DFT results

- Ag3KCs2O6 (space group C2/m), cell parameters taken from KRb2Ag3O6: r²SCAN (remark: doubtful) CBM effective mass 1.01 m_e
- AlPSe (space group P2_1/m): M11-L CBM effective mass 0.37 m_e
- MgHgSi2P4 (space group I-4): r²SCAN CBM effective mass 0.29 m_e
- C12H4N2Se2 (space group P-1): HSE06+D3(BJ) CBM effective mass 1.65 m_e
- LaBaNO (space group R3m), biaxial ε∥ = -2.4%, (0001) plane: PBEsol+D3(BJ) CBM effective mass 0.61 m_e
- Na2SnI4 (space group Cmmm): HSE CBM effective mass 0.43 m_e
- C10H10O4S2 (space group P-1), at 4 GPa: MGGAC CBM effective mass 1.33 m_e
- ordered Mg0.25Cd0.25Hg0.5Se (space group P-1), biaxial ε∥ = -1.2%, (010) plane: GGA-PBEsol CBM effective mass 0.39 m_e
- ruthenium tetroxide (RuO4) (space group C2/c): BEEF-vdW CBM effective mass 2.93 m_e
- PtN2 (space group Pa-3), -0.5% biaxial strain in the (111) plane: GGA-PBEsol CBM effective mass 0.71 m_e
- Zn3Pb2STe4 (space group R3m): DFT-LDA (remark: doubtful: the gap is so narrow that the bands may be inverted) CBM effective mass 0.27 m_e
- cubic perovskite potassium cadmium fluoride, cell parameters taken from RbCdF3: MS-B86bl CBM effective mass 0.46 m_e
- ordered In0.5Al0.5P0.5As0.5 (space group P3m1), ε = +3% along [1-100], all other strain components zero: MGGAC (remark: doubtful) CBM effective mass 0.37 m_e
- ordered Hg0.2Zn0.8S (space group I-4): HSE CBM effective mass 0.18 m_e
- Mg6SnO8 (space group Fm-3m), +1.5% biaxial strain in the (001) plane, other dimensions held: MS0 CBM effective mass 0.35 m_e
- Ga2STe2 (space group Imm2): DFT-LDA CBM effective mass 0.29 m_e
- SnBrI (space group Pnma), ε_biax = +1.5% in the (001) plane, all other strains zero: DFT-LDA CBM effective mass 0.41 m_e
- ScSiIO6 (space group P312): WC CBM effective mass 0.87 m_e
- SnCdBr6 (space group R-3): mBEEF CBM effective mass 0.41 m_e
- copper gallium diselenide (CuGaSe2) (space group Ibam): mTASK CBM effective mass 0.47 m_e
- anticotunnite lithium oxide, at 16 GPa: GGA-PBEsol CBM effective mass 1.00 m_e
- C12H9NOS2 (space group P2_1/c), at 1 GPa: HISS CBM effective mass 3.22 m_e
- magnesium scandium sulfide (MgSc2S4) (space group R-3m), under +5.4% shear between [11-20] and [1-100]: HSE06+D3(BJ) CBM effective mass 1.49 m_e
- Al6N5As (space group R3), biaxial ε∥ = +1%, (0001) plane: r²SCAN CBM effective mass 0.26 m_e
- SrAg2C2O6 (space group P-3): MGGAC CBM effective mass 0.66 m_e
- TlIF6 (space group R-3m): MN12-L CBM effective mass 1.09 m_e
- AlB3N4 (space group Amm2): N12 CBM effective mass 0.65 m_e
- NaO2I (space group C2/c): GGA-PBEsol CBM effective mass 0.55 m_e
- ordered Na0.5Li0.5NbSe2 (space group P-3m1): mBEEF CBM effective mass 0.60 m_e
- ordered Si0.375Ge0.625O2 (space group P1): TPSS CBM effective mass 0.45 m_e
- InCsBr3 (space group R-3): TASK CBM effective mass 0.26 m_e
- Zn4CdMgSe6 (space group P3m1), ε = -2.25% along [1-100], all other strain components zero: GLLB-SC CBM effective mass 0.13 m_e